DFT results

According to DFT (r2SCAN), Na2GeO3 (Cmc21) has a magnetic moment per atom of 0.00 μ_B/atom.